DFT results

1. gaseous Ru(C6H6)(tmm), 10 Pa in 100 Pa of N2, tmm: trimethylenemethane: unimolecular rate theory on CCSD(T)//PBE0-D3(BJ) (remark: the same calculation in ωB97M-V missed its lab check on main-group rates) log10 of an upper bound on the total one-step unimolecular decomposition rate in s⁻¹ (100 °C) -25.4, log10 of an upper bound on the total one-step unimolecular decomposition rate in s⁻¹ (200 °C) -16.1, log10 of an upper bound on the total one-step unimolecular decomposition rate in s⁻¹ (300 °C) -10.0, log10 of an upper bound on the total one-step unimolecular decomposition rate in s⁻¹ (400 °C) -5.8, temperature at which an upper bound on the total one-step unimolecular decomposition rate reaches 0.01 s⁻¹ 525 °C